Crystal	Space group	Case	Functional	Remark	Surface energy [J m⁻²]	experiment
Ni2Ge3O8(001) slab	C2/m	-	r²SCAN+U	-	0.56	-
Zr2Pd	Fd-3m	(210) surface	r²SCAN+rVV10	-	2.05	-
Li2TlBr5(010) slab	Cm	-	r²SCAN+rVV10	perhaps lowered by a distortion	0.21	-
zinc-blende GaP(320) slab	F-43m	-	r²SCAN+rVV10	-	1.31	GaP (F-43m): surface energy 2.6 J/m² (single crystal, (100) face, indentation bend fracture)
tetragonal Cr5Si3(100) slab	-	-	DFT (r2SCAN)	-	1.87	-
ScPt6Sb(001) slab	P4/mmm	-	r²SCAN+rVV10	-	1.71	-
MnCo5Ga2	R-3m	(0001) surface	DFT (r2SCAN)	-	2.36	-
BiSb3O4Br4	Amm2	(001) surface	r²SCAN+rVV10	-	0.16	-
Fe4Ti2O9(0001) slab	P-3	-	DFT (r2SCAN)	-	0.78	-
Bi14O20(SO4)	Cm	(021) face	DFT (r2SCAN)	-	0.26	-
Ho2Tl3	P4/m	(100) surface	DFT (r2SCAN)	-	0.84	-
Mn3N(10-10) slab	P6322	-	DFT (r2SCAN)	-	1.48	-